hcp Al; HSE; longitudinal sound velocity v$_{l}$ (polycrystalline) 6.306 km s⁻¹; transverse acoustic velocity v$_{T}$ in polycrystalline form 2.842 km s⁻¹; Debye temperature from elastic wave velocities 375.5 K; vs experiment: Al (Fm-3m): longitudinal speed of sound 6300 m/s, or 6.3 km/s (typical value), transverse speed of sound 3.111 km/s (298 K, quasi-isotropic); Al (fcc, Fm-3m): Debye temperature 394 K (mean value)
Ni$_{7}$Zn [No. 225]; MACE-MPA-0 (machine-learned potential); longitudinal sound velocity v$_{l}$ (polycrystalline) 5.795 km s⁻¹; transverse acoustic velocity v$_{T}$ in polycrystalline form 3.037 km s⁻¹; Debye temperature from elastic wave velocities 452.7 K
Co$_{3}$GaC [No. 221]; r²SCAN; longitudinal sound velocity v$_{l}$ (polycrystalline) 6.861 km s⁻¹; transverse acoustic velocity v$_{T}$ in polycrystalline form 3.619 km s⁻¹; Debye temperature from elastic wave velocities 557.4 K
Rb$_{2}$CuRhF$_{6}$ [No. 225]; PET-MAD-S 1.6+D3(BJ) (machine-learned potential); longitudinal sound velocity v$_{l}$ (polycrystalline) 4.310 km s⁻¹; transverse acoustic velocity v$_{T}$ in polycrystalline form 1.835 km s⁻¹; Debye temperature from elastic wave velocities 255.1 K
Fe$_{2}$Pt$_{3}$Pd$_{7}$ [No. 12], on the lattice of Fe2Pt3Ni7; GGA-PBEsol; longitudinal sound velocity v$_{l}$ (polycrystalline) 6.624 km s⁻¹; transverse acoustic velocity v$_{T}$ in polycrystalline form 3.060 km s⁻¹; Debye temperature from elastic wave velocities 450.3 K
Ru2Pt2PdMn2Ni [C2/m]; r²SCAN (remark: doubtful); longitudinal sound velocity v$_{l}$ (polycrystalline) 5.135 km s⁻¹; transverse acoustic velocity v$_{T}$ in polycrystalline form 2.842 km s⁻¹; Debye temperature from elastic wave velocities 392.7 K
K$_{2}$SiH$_{6}$ [No. 225]; PET-MAD-S 1.6 (machine-learned potential); longitudinal sound velocity v$_{l}$ (polycrystalline) 4.712 km s⁻¹; transverse acoustic velocity v$_{T}$ in polycrystalline form 2.646 km s⁻¹; Debye temperature from elastic wave velocities 373.8 K
fcc Ti; PET-OMat-S (machine-learned potential); longitudinal sound velocity v$_{l}$ (polycrystalline) 5.333 km s⁻¹; transverse acoustic velocity v$_{T}$ in polycrystalline form 2.727 km s⁻¹; Debye temperature from elastic wave velocities 352.1 K; vs experiment: Ti (P63/mmc): longitudinal speed of sound 6070 m/s (298 K), transverse speed of sound 3.1 km/s (isotropic); Ti (hcp, P63/mmc): Debye temperature 420 K (determined near 4 K)
Ag$_{2}$Sb$_{2}$MnSe$_{6}$ [No. 12], on the lattice of Ag2Sb2MnS6; GGA-PBEsol; longitudinal sound velocity v$_{l}$ (polycrystalline) 4.184 km s⁻¹; transverse acoustic velocity v$_{T}$ in polycrystalline form 1.905 km s⁻¹; Debye temperature from elastic wave velocities 235.0 K
rock-salt InN [No. 225], on the lattice of HfN; CHGNet 0.3.0 (machine-learned potential); longitudinal sound velocity v$_{l}$ (polycrystalline) 6.716 km s⁻¹; transverse acoustic velocity v$_{T}$ in polycrystalline form 2.583 km s⁻¹; Debye temperature from elastic wave velocities 384.9 K; vs experiment: unstrained InN (wurtzite, P63mc): Debye temperature 660 K (calorimetric, calorimetry)
PtRh$_{3}$Al$_{4}$ [No. 229], on the lattice of PtNi3Al4; MACE-MPA-0 (machine-learned potential); longitudinal sound velocity v$_{l}$ (polycrystalline) 6.571 km s⁻¹; transverse acoustic velocity v$_{T}$ in polycrystalline form 3.234 km s⁻¹; Debye temperature from elastic wave velocities 462.2 K
AsCu3 [Pm-3m]; SevenNet-l3i5 (machine-learned potential); longitudinal sound velocity v$_{l}$ (polycrystalline) 3.953 km s⁻¹; transverse acoustic velocity v$_{T}$ in polycrystalline form 1.080 km s⁻¹; Debye temperature from elastic wave velocities 155.3 K